With r2SCAN molecular dynamics, we obtain for the recoil ejection of O from the surface of uncovered (-111) face of HfO2 in the monoclinic phase (kick 25° from the outward normal at a random open azimuth to the O atom, which has 2 O-Hf bonds to the surface and is outermost, 1.31 nm² cell at 0 K) (remark: not checked against measurements) an outward kinetic energy of escaped oxygen (estimated, 11.14 eV recoil) of 0.21 eV, an outward kinetic energy of escaped oxygen (estimated, 11.89 eV recoil) of 0.84 eV and an outward kinetic energy of escaped oxygen (estimated, 15.55 eV recoil) of 3.82 eV.